Q: What does r2SCAN+rVV10 give for the reaction O-H* + Ru(EtCp)2 → O-Ru(EtCp)* + EtCpH (Ru(EtCp)2 = bis(ethylcyclopentadienyl)ruthenium) at a full inhibitor layer of HCOOH (bound by HCOOH + OH* → CHO2* + H2O; 1.4 per nm²), less one molecule per cell, on amorphous SiO2 with a methylated surface, used as a model of SiOCH, having 2.8 Si-CH3 and 1.4 OH per square nanometer (1.45 nm² surface unit cell) (remark: one patch of a glass that a learned potential made; the slab may have a lower form)?
A: The reacting H···C separation at the transition state is 1.35 Å, the reacting Ru···O separation at the transition state is 2.16 Å, the reacting O···H separation at the transition state is 1.26 Å, the reacting Ru-C distance at the transition state, shortest of 5 is 2.17 Å and the maximum reacting Ru-C separation at the transition state among 5 is 3.00 Å.

Task: estimate the r2SCAN+rVV10 result for the reaction [C6H5N]H* + Ru(EtCp)2 → [C6H5N]Ru(EtCp)* + EtCpH (Ru(EtCp)2 = bis(ethylcyclopentadienyl)ruthenium) at a full inhibitor layer of aniline (bound by aniline + OH* → C6H6N* + H2O; 4.5 per nm²), less one molecule per cell, on a-Al2O3 with a surface OH coverage of 7.2 per nm² (1.11 nm² surface unit cell) (remark: one patch of a glass that a learned potential made; the slab has a lower form).
Answer: reacting H···C separation at the transition state 1.34 Å, reacting Ru···N separation at the transition state 2.25 Å, reacting N···H separation at the transition state 1.37 Å, reacting Ru-C distance at the transition state, shortest of 5 2.19 Å and maximum reacting Ru-C separation at the transition state among 5 2.95 Å

Task: estimate the r2SCAN+rVV10 result for the reaction O-H* + Ru(tmm)(CO)3 → O-Ru(CO)3(tmm·H)* (Ru(tmm)(CO)3 = tricarbonyl(trimethylenemethane)ruthenium) at a full inhibitor layer of acetylacetone (enol) (bound by Hacac + OH* → C5H7O2* + H2O; 2.0 per nm²), less one molecule per cell, on a-TiO2 with a surface OH coverage of 4.1 per nm² (1.46 nm² surface unit cell) (remark: one patch of a glass that a learned potential made).
Answer: reacting H···C separation at the transition state 1.26 Å, reacting Ru···O separation at the transition state 3.23 Å, reacting O···H separation at the transition state 1.55 Å and reacting Ru···C separation at the transition state 2.42 Å

Task: estimate the r2SCAN+rVV10 result for the reaction N-H* + Ru(EtCp)2 → N-Ru(EtCp)* + EtCpH (Ru(EtCp)2 = bis(ethylcyclopentadienyl)ruthenium) at a full inhibitor layer of benzotriazole (bound by benzotriazole + NH2* → C6H4N3* + NH3; 3.4 per nm²), less one molecule per cell, on a-Si3N4 with 4.3 NH2/nm² and 4.3 NH/nm² (1.16 nm² surface unit cell) (remark: one patch of a glass that a learned potential made; the slab has a lower form).
Answer: reacting H···C separation at the transition state 1.32 Å, reacting Ru···N separation at the transition state 2.15 Å, reacting N···H separation at the transition state 1.33 Å, reacting Ru-C distance at the transition state, shortest of 5 2.15 Å and maximum reacting Ru-C separation at the transition state among 5 2.91 Å

Q: What does r2SCAN+rVV10 give for the reaction O-H* + Ru(EtCp)2 → O-Ru(EtCp)* + EtCpH (Ru(EtCp)2 = bis(ethylcyclopentadienyl)ruthenium) at a full inhibitor layer of trimethoxy(propyl)silane (bound by Si(nPr)(OMe)3 + H* → SiC5H13O2* + CH4O; 1.6 per nm²) on amorphous Ta2O5 with 4.7 OH per nm² (1.27 nm² cell) (remark: an unconfirmed saddle; one patch of a glass that a learned potential made; the slab has a lower form)?
A: The reacting H···C separation at the transition state is 1.10 Å, the reacting Ru···O separation at the transition state is 2.85 Å, the reacting O···H separation at the transition state is 2.24 Å, the reacting Ru-C distance at the transition state, shortest of 5 is 2.16 Å and the maximum reacting Ru-C separation at the transition state among 5 is 2.55 Å.

Task: estimate the r2SCAN+rVV10 result for the reaction O-H* + Ru(tmm)(CO)3 → O-Ru(CO)3(tmm·H)* (Ru(tmm)(CO)3 = tricarbonyl(trimethylenemethane)ruthenium) at a full inhibitor layer of acetylacetone (enol) (bound by Hacac + OH* → C5H7O2* + H2O; 3.3 per nm²), less one molecule per cell, on amorphous HfO2 with 6.7 OH per nm² (1.19 nm² cell) (remark: an unconfirmed saddle; one patch of a glass that a learned potential made).
Answer: reacting H···C separation at the transition state 1.83 Å, reacting Ru···O separation at the transition state 2.94 Å, reacting O···H separation at the transition state 0.98 Å and reacting Ru···C separation at the transition state 3.35 Å

Task: estimate the r2SCAN+rVV10 result for the reaction [C4H8O]H* + Ru(EtCp)2 → [C4H8O]Ru(EtCp)* + EtCpH (Ru(EtCp)2 = bis(ethylcyclopentadienyl)ruthenium) at a full inhibitor layer of butanal (bound by butanal + H* → C4H9O*; 3.0 per nm²), less one molecule per cell, on hydroxylated m-ZrO2(-111) slab carrying 4.5 bridging OH per nm² (1.33 nm² surface unit cell) (remark: an unconfirmed saddle).
Answer: reacting H···C separation at the transition state 1.30 Å, reacting Ru···O separation at the transition state 2.23 Å, reacting O···H separation at the transition state 1.34 Å, reacting Ru-C distance at the transition state, shortest of 5 2.15 Å and maximum reacting Ru-C separation at the transition state among 5 2.98 Å

Q: What does r2SCAN+rVV10 give for the reaction O-H* + Ru(EtCp)2 → O-Ru(EtCp)* + EtCpH (Ru(EtCp)2 = bis(ethylcyclopentadienyl)ruthenium) at a full inhibitor layer of acetylacetone (enol) (bound by Hacac + OH* → C5H7O2* + H2O; 2.8 per nm²), less one molecule per cell, on wz-CoO(0001) with 5.7 bridging OH nm⁻², as a model of the native oxide on cobalt (1.40 nm² surface unit cell) (remark: an unconfirmed saddle; other bonds change too)?
A: The reacting H···C separation at the transition state is 1.26 Å, the reacting Ru···O separation at the transition state is 2.33 Å, the reacting O···H separation at the transition state is 1.38 Å, the reacting Ru-C distance at the transition state, shortest of 5 is 2.35 Å and the maximum reacting Ru-C separation at the transition state among 5 is 3.64 Å.